Calculated properties

compound & symmetry & method & result \\
\hline
Pt3Hf2 & I4/mmm & HSE06 hybrid DFT & lowest optical phonon at the zone centre (negative if imaginary) 73.10 cm⁻¹ \\
MgCaSi & P63mc & GGA-PBEsol & resistivity times mean free path, ρλ (in the basal plane) 94.28 10⁻¹⁶ Ω m²; resistivity times mean free path, ρλ (along c) 116.4 10⁻¹⁶ Ω m²; Poisson's ratio (Hill average) 0.180; longitudinal speed of sound in a polycrystal 6.623 km/s; transverse speed of sound in a polycrystal 4.139 km/s; elastic Debye temperature 483.2 K \\